r²SCAN on HSE06 geometries run on 3C-SiC [F-43m], P on Si's site next to a vacancy of Si, 3C polytype, charge 0, spin 3/2, about Cs symmetry, nucleus: Si with 4 C at 1.84 to 1.90 Å, 3.72 Å from the atom with the most spin, mean of 2 alike (remark: the isotropic part lacks core polarization) finished: isotropic ²⁹Si hyperfine coupling a = 9.49 MHz, axial ²⁹Si hyperfine coupling b (A∥ = a + 2b) = 0.15 MHz